DFT results

Calculations on a surface Zr atom (bonded to 6 O, and to Cl of the adsorbate; 1.1 Å below the adsorbate-free surface's top heavy atom) beside reacted SiMe3Cl (split into C3H9Si (on O) and Cl (on Zr)) on clean m-ZrO2(001) (adsorbate coverage of 0.93 per nm²) with PBEsol ΔSCF on r2SCAN+rVV10 geometries (remark: its lab check passed, but had no case like this; the surface is metastable, as it has a lower form; its calibration, in a metal, may not carry over; other products may be lower; less sure for a transition metal in a compound) yield an EB(Zr 3d5/2) (adsorbate-free surface E_vac = 0, calibrated to one experimental line) of 186.78 eV.